Computed values

Crystal, Symmetry, System, Method, Remark, Result
KLiS, "P63/mmc, #194", -, GGA-PBEsol, -, calculated smallest direct gap 2.819 eV
ordered In0.5Ga0.5S, "P4/mmm, #123", -, PET-OMAD-S (machine-learned potential), -, formation energy -0.4 eV/atom
B2 cobalt aluminide, "Pm-3m, #221", pressure: 6 GPa, GGA-PBEsol, -, volume 11 Å³/atom
Hf2Si4C3Ge3, "P3m1, #156", -, rSCAN, doubtful: it includes the strain energy of another functional's geometry, formation energy 0.1 eV/atom